Simulation summary

crystal & symmetry & functional & result \\
\hline
SrIrPdSn2 & P4/nmm & r2SCAN & unscreened Drude ħω_p 4.20 eV; lowest unscreened intraband plasma energy over electric-field directions 2.88 eV; lowest bulk plasmon energy 12.21 eV; localized surface plasmon resonance quality factor −ε$_{1}$/ε$_{2}$ at 633 nm 0.78; absorptance averaged over the solar spectrum in the opaque limit 36 %; visible light transmission (VLT) through a 10 nm film 43 % \\
PdCuGa$_{4}$ & I4/mcm & r2SCAN & unscreened Drude ħω_p 6.89 eV; lowest bulk plasmon energy 14.80 eV; localized surface plasmon resonance quality factor −ε$_{1}$/ε$_{2}$ at 633 nm 0.85; absorptance averaged over the solar spectrum in the opaque limit 24 %; visible light transmission (VLT) through a 10 nm film 22 %; width of the photon-energy range with hyperbolic dispersion 0.00 eV \\
Y$_{5}$AsTe$_{5}$ & C2/m & r2SCAN+rVV10 & unscreened Drude ħω_p 3.37 eV; lowest unscreened intraband plasma energy over electric-field directions 2.98 eV; lowest bulk plasmon energy 1.30 eV; optical transparency window width ΔE above the plasmon 0.45 eV; absorptance averaged over the solar spectrum in the opaque limit 67 %; visible light transmission (VLT) through a 10 nm film 67 % \\
Fe$_{5}$NiSi$_{2}$ & P-4m2 & r2SCAN & unscreened Drude ħω_p 5.62 eV; lowest unscreened intraband plasma energy over electric-field directions 5.45 eV; lowest bulk plasmon energy 19.98 eV; localized surface plasmon resonance quality factor −ε$_{1}$/ε$_{2}$ at 633 nm 0.05; absorptance averaged over the solar spectrum in the opaque limit 41 %; visible light transmission (VLT) through a 10 nm film 23 % \\